DFT results

Crystal, Space group, System, Method, Remark, Result
Ti2GeSi3 (100), C2, 8.4 Å film, vdW-DF-cx, -, density of states within about 0.2 eV of the Fermi level 0.490 states/eV per atom
InAuNiSn (11-20), P3m1, 4.1 Å film, r2SCAN, "doubtful: the k-mesh, or the interpolation on it, may be too coarse", density of states within about 0.2 eV of the Fermi level 0.525 states/eV per atom
Ni2MnFe, P4/mmm, "(110) surface, 3.7 Å film", LDA, -, density of states within about 0.2 eV of the Fermi level 1.010 states/eV per atom; spin polarisation near the Fermi level -48.42 %; largest spin moment on one atom 3.902 μB
ZrB12 (001), Fm-3m, 11.1 Å film, PBEsol, -, density of states within about 0.2 eV of the Fermi level 0.165 states/eV per atom
Ta2WSi6 (001), C222, 19.7 Å film, PBEsol, -, density of states within about 0.2 eV of the Fermi level 0.480 states/eV per atom
Pt4GeSi, C2/m, -, r2SCAN, -, density of states within about 0.2 eV of the Fermi level 0.242 states/eV per atom
RuCuAl4, P4/mmm, -, LDA, -, density of states within about 0.2 eV of the Fermi level 0.480 states/eV per atom
NbMoAs2 (100), Imm2, 5.0 Å film, r2SCAN, -, density of states within about 0.2 eV of the Fermi level 0.379 states/eV per atom
η2-AlCu (100), C2/m, 15.9 Å film, r2SCAN, -, density of states within about 0.2 eV of the Fermi level 0.255 states/eV per atom
fcc Ag (001), -, 8.1 Å film, vdW-DF, -, density of states within about 0.2 eV of the Fermi level 0.244 states/eV per atom
GaAlNAs, P3m1, -, r2SCAN, -, density of states within about 0.2 eV of the Fermi level 0.086 states/eV per atom
RuO2 (110), Pa-3, 6.8 Å film, r2SCAN, -, density of states within about 0.2 eV of the Fermi level 0.578 states/eV per atom
PdAu2 (001), I4/mmm, 12.1 Å film, r2SCAN, "doubtful: the k-mesh, or the interpolation on it, may be too coarse", density of states within about 0.2 eV of the Fermi level 0.377 states/eV per atom
TiS2, P-3m1, -, LDA (VWN), -, density of states within about 0.2 eV of the Fermi level 0.207 states/eV per atom; mean Fermi velocity 3.558 10⁵ m/s
face-centered cubic Pd (111), -, 13.7 Å film, PW91, -, density of states within about 0.2 eV of the Fermi level 2.316 states/eV per atom
NbC, -, "film with its surfaces parallel to the (110) planes, about 13 Å thick", r2SCAN, -, density of states within about 0.2 eV of the Fermi level 0.414 states/eV per atom